Formula, Symmetry, Case, Method, Remark, Result
CdTe (F-43m) with Cl on 3.12% of the Te sites (4.5×10²⁰ cm⁻³), -, "periodic array of neutral dopants, at the undoped r2SCAN+rVV10 lattice, no spin-orbit coupling", TASK on r2SCAN geometries, the same calculation in HSE06 missed its lab check; the sampled k-points may miss some valleys, electron effective mass from the plasma frequency 0.408 m₀; bare plasma frequency ωp 1.24 eV
B interstitial in a-Ni55W45, -, "initially placed in the largest voids and relaxed, averaged over sites", PBEsol on r2SCAN geometries, the same calculation in r2SCAN missed its lab check; a learned potential made the glass; single hops understate the barrier to diffusion, lowest single-hop migration barrier 1.36 eV
Mg impurity in the Σ = 7 (0001) twist grain boundary of hcp ruthenium, -, "substituted for Ru, areal solute concentration 0.75 atoms/nm²", PBEsol + Landauer transport, the same calculation in r2SCAN missed its lab check on pure metals' clean boundaries; may not be converged, RA_doped − RA_clean 0.054 fΩ m²; area-specific resistance 0.679 fΩ m²; mean electron reflectivity 53.2 %; ballistic Landauer conductance per unit area 0.7838 ×10¹⁵ S/m²
As2Se3 in non-crystalline form, -, "one H2O molecule, at the migration bottleneck of one glass model, centred 2.43 Å from the nearest atom before gas insertion, tightest contact 2.66 Å from guest H to host Se", r2SCAN+rVV10, not checked against measurements; a learned potential made the glass; a lower path may be missing, "percolation barrier for permeation through the glass, measured from the free gas 0.06 eV; diffusion barrier (highest point on the lowest-barrier path through the glass, relative to the lowest-energy site) 0.71 eV; zero-point vibrational energy correction to the permeation barrier height 0.06 eV"
a-In-Zn-O (cation ratio In:Zn = 1:5), -, "13 O atoms (those within 4 Å of the defect) at an O vacancy (charge 0; the missing O was bonded to 1 In and 3 Zn; nearest metals Zn at 1.5 Å, Zn at 2.0 Å, Zn at 2.4 Å, In at 2.5 Å and Zn at 3.1 Å)", r²SCAN, not checked against measurements; a learned potential made the glass, average defect-induced change in the initial-state O 1s binding energy of the same atoms 0.07 eV
Hf(NH3)Br2(a) → Hf(NH2)Br2(a) + H(a) on HfN(100)-Hf/N, -, -, harmonic transition-state theory on rev-vdW-DF2, "this method missed its lab check on barriers; the barrier may be too low, as DFT didn't follow the whole path", "log10 of the forward rate constant in s⁻¹ at 200 °C 7.2; log10 of the forward rate constant in s⁻¹ at 300 °C 8.0; log10 of the forward rate constant in s⁻¹ at 400 °C 8.7; common logarithm of the rate constant of the back reaction in s⁻¹ per site, at 300 °C and unit coverages -1.5"
Y2O3 in non-crystalline form, -, "reaction Y-O + HBr → Y-Br + H-O of one molecule with one Y-O bond, attack at the Y of one YO6 unit, on a typical 2.21 Å bond whose leaving O is shared by 4 Y at 100°, 104° and 123° to it", r2SCAN+rVV10, a learned potential made the glass; the molecule falls apart with no barrier; the attacked bond doesn't fully break, calculated HOMO–LUMO gap of the product cell at Γ 4.01 eV
amorphous indium gallium zinc oxide with an atomic ratio of In:Ga:Zn = 1:3:2, -, "random O atom, non-defective", r2SCAN with half a core hole, such values missed their lab check; a learned potential made the glass, "site-averaged O K-edge XANES onset energy (64 sites, 0.25 Mb cross-section criterion, 1 eV broadening, energy scale aligned with the measured ZnO peak) 532.43 eV; minimum O K-edge absorption onset over 64 sites (cross-section threshold 0.25 Mb, 1 eV broadening, calibrated to the measured ZnO peak) 531.18 eV; onset energy E_onset of the O K absorption edge at 0.25 Mb (largest of 64 site values, 1 eV broadening, calibrated against the measured ZnO peak) 533.35 eV; 1σ spread in the O K-edge onset energy across 64 sites 0.53 eV; O K-edge XANES onset at 0.25 Mb (mean of the 17 sites with 2 Ga and 1 Zn nearest neighbours, broadened by 1 eV, energy scale aligned to the measured ZnO peak) 532.80 eV; mean O K-edge absorption onset over the 7 sites bonded to 3 Ga (cross-section threshold 0.25 Mb, 1 eV broadening, calibrated to the measured ZnO peak) 533.05 eV"
wurtzite GaN, -, "Fe interstitial, net magnetization 4 μB (q = +2), 3 μB (q = +1)", HSE, such energies were too low in their lab check, "vertical emission energy for radiative capture of an electron by the defect in charge state +2 0.72 eV; vertical photoionization energy for electron emission from charge state +1 2.04 eV; Eem for hole capture at q = +1 (vertical, if radiative) 1.17 eV; vertical optical transition energy for hole ionization at q = +2 2.49 eV"
InGaZnO4, P2/m, "Si on Ga's site next to interstitial F, with its cations ordered, net spin 1 μB at charge +1 and 0 μB at charge 0, in a metastable form at charge 0", r²SCAN, the same atoms are lower as another defect; one charge would lose its carrier to a band; such values missed their lab check, structural relaxation energy of the q = 0 state from the atomic positions of the q = +1 state 1.41 eV
polar orthorhombic (Pca21) HfO2 with Lu on 6.25% of the cation sites and compensating vacancies on 1.56% of the O sites, -, "(111) film at +2% biaxial strain, one quasi-random Hf30Lu2O63 cell", r²SCAN, not checked against measurements, "mean static dielectric constant at fixed strain 24.7; εzz^S (static, z along the film normal) 22.6; orientationally averaged ε∞ 4.63; clamped static relative permittivity along a (long axis) 20.3; ε22(0), electronic plus ionic, at fixed strain 26.3; static relative permittivity εr along the polar c-axis at constant strain 27.6"
hydroxylated (-111) face of monoclinic-phase HfO2 with singly coordinated OH at 2.3 nm⁻² and bridging OH at 2.3 nm⁻², -, "band of the skeletal bend at C bonded to Mo and O (mixed with the skeletal bend at Mo bonded to five C and O; skeletal bend at O bonded to C and Hf; the 4th highest in wavenumber of 4 such; one mode per cell) at the reacting site after the step Mo(CO)6 → Mo(CO)5* + CO, cell area 1.3 nm²", rev-vdW-DF2, such values missed their lab check in r2SCAN+rVV10; the product may have lower forms, band position (harmonic approximation) 324 cm-1